DFT results

Within rVV10, WMoTe₄ in P6̄m2, hexagonal (+1.6% axial strain in the [11̄00] direction) is found to have a mean strain normal to the load axis of -0.335 %.
Within DFT (PBEsol), MgCd3S4 in R3m (+2.4% uniaxial strain along [0001]) is found to have a mean strain normal to the load axis of -0.728 %.
Within DFT (PBE), rutile-type FeF₂ (-0.5% axial strain in the [001] direction) is found to have a mean strain normal to the load axis of 0.213 %.
NbZrSi2O8 in I-4m2 (+2.4% uniaxial strain along [001]) was studied in DFT (PBEsol), where its mean strain normal to the load axis equals -0.780 %.
Within DFT (PBE), ReRh in P4/mmm, tetragonal (+2% axial strain in the [110] direction) is found to have a mean strain normal to the load axis of -0.633 %.
Within DFT (PBEsol), GaAlN2 in R3m (-0.75% uniaxial strain along [11-20]) is found to have a mean strain normal to the load axis of 0.182 %.
Sr₂FeCuO₆ in Fm3̄m, cubic (+1.2% axial strain in the [111] direction) was studied in DFT (PBEsol) (remark: doubtful), where its mean strain normal to the load axis equals -0.337 %.
Within PBE+D3(BJ), hexagonal ZnIn₂S₄ in P6₃mc, hexagonal (-2% axial strain in the [11̄00] direction) is found to have a mean strain normal to the load axis of 0.628 %.
Within DFT (PBE), β-Si₃N₄ (+1% axial strain in the [11̄00] direction) is found to have a mean strain normal to the load axis of -0.265 %.
Within DFT (PBE), BaSrTi₂O₆ in P4/mmm, tetragonal (-1% axial strain in the [110] direction) is found to have a mean strain normal to the load axis of 0.270 %.
Within r2SCAN meta-GGA, MgNi₄S₆ in R3̄, rhombohedral (-0.5% axial strain in the [0001] direction) is found to have a mean strain normal to the load axis of 0.155 %.
ScGaZnO₄ in R3m, rhombohedral (-4.5% axial strain in the [112̄0] direction) was studied in DFT (PBE), where its mean strain normal to the load axis equals 1.451 %.
Within DFT (PBE), Ba₂SrTi₃O₉ in P3̄m1, trigonal (-2% axial strain in the [112̄0] direction) is found to have a mean strain normal to the load axis of 0.475 %.
Mo2S2TeSe in P3m1 (-0.5% uniaxial strain along [11-20]) was studied in rev-vdW-DF2, where its mean strain normal to the load axis equals 0.104 %.
Within PBE+D3(BJ), VPt3Se8 in P-3m1 (-1% uniaxial strain along [1-100]) is found to have a mean strain normal to the load axis of 0.375 %.
Within DFT (PBEsol), Co₆TiSiGe₅ in P6mm, hexagonal (-0.75% axial strain in the [0001] direction) is found to have a mean strain normal to the load axis of 0.228 %.
Within DFT (PBEsol), Ta₂N in P3̄m1, trigonal (-1.2% axial strain in the [0001] direction) is found to have a mean strain normal to the load axis of 0.469 %.
TiNbO₄ in I4̄m2, tetragonal (+4.5% axial strain in the [001] direction) was studied in DFT (PBEsol), where its mean strain normal to the load axis equals -1.282 %.
Within DFT (PBEsol), NaLiNb₂O₆ in R3, rhombohedral (-1% axial strain in the [0001] direction) is found to have a mean strain normal to the load axis of 0.259 %.
Within DFT (PBEsol), Cd2Zn2S3Se in P3m1 (+3.6% uniaxial strain along [1-100]) is found to have a mean strain normal to the load axis of -1.125 %.
Within PBE+D3(BJ), WMoSe₃Te in P3m1, trigonal (-4.5% axial strain in the [11̄00] direction) is found to have a mean strain normal to the load axis of 0.860 %.
WS₂ in P6₃/mmc, hexagonal (+1.5% axial strain in the [11̄00] direction) was studied in PBE+D3(BJ), where its mean strain normal to the load axis equals -0.246 %.
Zr₂Pt₃S₂Se₈ in P3̄m1, trigonal (+2.4% axial strain in the [112̄0] direction) was studied in PBE+D3(BJ), where its mean strain normal to the load axis equals -0.739 %.
CoNiSi₄ in R3̄m, rhombohedral (+3% axial strain in the [0001] direction) was studied in DFT (PBEsol) (remark: doubtful), where its mean strain normal to the load axis equals -0.752 %.